Computed values

GGA-PBEsol predicts that NbAu₅ intermetallic (space group Cmmm, No. 65) (under biaxial strain of +2% in the (001) plane) has a volume of 17.3 Å³/atom.
GGA-PBEsol predicts that the copper zinc gallium telluride Cu₂ZnGaTe₄ (space group Ama2, No. 40) has a volume of 26.3 Å³/atom.
MACE-MPA-0 (machine-learned potential) gives Ir₄PdNi intermetallic (space group Amm2, No. 38) a volume of 14.1 Å³/atom.
r²SCAN+rVV10 predicts that N (space group Cmcm, No. 63) (external pressure of 3 GPa) has a volume of 14.8 Å³/atom.